Ni<sub>7</sub>CuN<sub>2</sub> (#123) by LAK (remark: doubtful: it includes the strain energy of another functional's geometry) -> formation enthalpy 0.1 eV/atom
Nb<sub>2</sub>Ru (#140) by SevenNet-l3i5 (machine-learned potential) -> formation enthalpy -0.1 eV/atom
ZnTiN<sub>2</sub> (#141) by RPA@r²SCAN -> formation enthalpy -0.8 eV/atom
CaRhFeGe<sub>2</sub> (#119) by r2SCAN meta-GGA (remark: doubtful) -> formation enthalpy -0.5 eV/atom